Formula  System  Theory  Remark  log k (base 10, k in s⁻¹) for the surface reaction from the adsorbed state at 250 °C
amorphous SiO2 with 4.1 OH/nm²  reaction Ru(tmm)(CO)3 → Ru(tmm)(CO)2* + CO (Ru(tmm)(CO)3 = tricarbonyl(trimethylenemethane)ruthenium) at a full inhibitor layer of butyltrihydroxysilane (bound by Si(nBu)(OH)3 + H* → SiC4H11O2* + H2O; 2.8 per nm²), 1.45 nm² surface unit cell, gas-phase pressure of 10 Pa  transition-state theory on optB88-vdW//r2SCAN+rVV10  not checked against measurements; from a constrained structure, not a true saddle; one patch of a glass that a learned potential made; the slab has a lower form; with estimated vibrations  -21.0